Calculated properties

Crystal; System; Theory; Remark; Result
clean monoclinic ZrO₂(001); ordered monolayer of the alcohol C12H26O (R-OH → RO* + H*, R = dodecyl, H* on a surface anion), 3.73 molecules per nm², 1 per cell; optB88-vdW on rev-vdW-DF2 geometries; "this kind of calculation missed its lab check; such changes were mostly too negative; the surface may rebuild to a lower form"; change in work function after coating, taken as the vacuum-level step with band bending neglected -1.17 eV
bare Ir(111); ordered monolayer of the thiol C12H10S (R-SH → RS* + ½ H2, R = biphenyl-4-yl), 4.49 molecules per nm², 2 per cell; rev-vdW-DF2; "this kind of calculation missed its lab check; such changes were mostly too negative"; coating-induced work function change -2.19 eV